DFT results

| Compound | Symmetry | Case | Theory | Remark | Result |
|---|---|---|---|---|---|
| Ag<sub>2</sub>CdGeSe<sub>3</sub>Te | Cm, monoclinic | - | HSE06 + spin-orbit coupling | - | intrinsic Seebeck coefficient along the direction of highest electrical conductivity at 600 K -162 μV/K; intrinsic Seebeck coefficient along the direction of highest electrical conductivity at 900 K -100 μV/K; intrinsic Seebeck coefficient along the second most conductive axis at 600 K -442 μV/K; intrinsic Seebeck coefficient along the second most conductive axis at 900 K -313 μV/K; Seebeck coeff. (intrinsic, 3rd most conductive direction, 600 K) -577 μV/K; Seebeck coeff. (intrinsic, 3rd most conductive direction, 900 K) -396 μV/K |
| Ca<sub>2</sub>CuF<sub>2</sub>O<sub>2</sub> | I4/mmm, tetragonal | - | r²SCAN | without LO-TO splitting | highest optical phonon frequency at Γ 598 1/cm |
| Ag3NSeO3 | R3c | - | r²SCAN | - | largest phonon frequency in the Brillouin zone 794 1/cm; frequency of the highest longitudinal optical (LO) mode at the Γ point 794 1/cm; average phonon frequency 290 1/cm; Debye temperature from the mean phonon frequency 556 K; largest gap in the vibrational density of states (VDOS) 216 1/cm; energy of zero-point lattice vibrations 53.9 meV per atom |
| F<sub>2</sub>O<sub>3</sub>Te<sub>2</sub> | P-1, triclinic | electrons | HSE06 + spin-orbit coupling | - | largest ratio of power factor to scattering time at room temperature 12 ×10¹⁰ W/(m K² s); largest ratio of power factor to scattering time at 600 K 29 ×10¹⁰ W/(m K² s); largest ratio of power factor to scattering time at 900 K 39 ×10¹⁰ W/(m K² s) |
| PtSnTb | Pnma, orthorhombic | - | r²SCAN | - | Δ<sub>SC</sub> (no 4f moments) 0.077 meV; London penetration depth in the absence of 4f moments 63 nm; coherence length ξ neglecting 4f moments 960 nm; γ (with electron-phonon mass enhancement) 4.7 mJ/(K² mol of formula units); density of states at the Fermi level for both spins 0.45 per eV per atom; intraband plasma frequency Ω<sub>p</sub> 3.8 eV |
| δ1-lithium zinc phosphate | - | - | r²SCAN | without LO-TO splitting | highest optical phonon frequency at Γ 1147 1/cm |
| anatase hafnium oxide | - | evaluated at temperature T = 600 K | r²SCAN | - | phonon frequency below which 50% of the heat is carried 75 1/cm; phonon frequency below which 90% of the heat is carried 296 1/cm |
| Bi<sub>2</sub>S<sub>2</sub>Se | R-3m, rhombohedral | - | r²SCAN + spin-orbit coupling | The undoped crystal's own electrons and holes change the coefficient by 10 μV/K or more up to 10¹⁹ per cm³ at 600 K and up to 10²⁰ at 900 K, and the second set's often at heavier doping and lower temperature too. Those values, of which some even have their sign reversed, hang on the gap, and on giving electrons and holes the same relaxation time. r2SCAN usually makes a gap too narrow. HSE06 gives these bands a gap of 0.62 eV | intrinsic thermopower at room temperature -370 μV/K; intrinsic thermopower at 600 K -172 μV/K; intrinsic thermopower at 900 K -104 μV/K |